Q: What does harmonic transition-state theory on optB88-vdW//rev-vdW-DF2 give for the reaction Ru(acac)2(CO)2* → Ru(acac)2(CO)* + CO* on Ru(0001) precovered with 7.5 H per nm² (1.59 nm² cell, acac: acetylacetonate) (remark: the same calculation in rev-vdW-DF2 missed its lab check on clean surfaces' barriers; may be too fast, as any rise to the separated fragments isn't counted)?
A: The log10 of the forward rate constant in s⁻¹ (200 °C) is 11.1, the log10 of the forward rate constant in s⁻¹ (300 °C) is 11.4 and the log10 of the forward rate constant in s⁻¹ (400 °C) is 11.7.

Q: What does harmonic transition-state theory on rev-vdW-DF2 give for the H-transfer step from adsorbed CH$_{2}$CH$_{2}$OH to the Mo(110) surface, CH$_{2}$CH$_{2}$OH* → CH$_{2}$CHOH* + H* (remark: this method missed its lab check on barriers)?
A: The log10 of the forward rate constant in s⁻¹ (200 °C) is 11.0, the log10 of the forward rate constant in s⁻¹ (300 °C) is 11.3, the log10 of the forward rate constant in s⁻¹ (400 °C) is 11.6 and the log10 of the backward rate constant in s⁻¹ (300 °C, per site at unit coverages) is 5.8.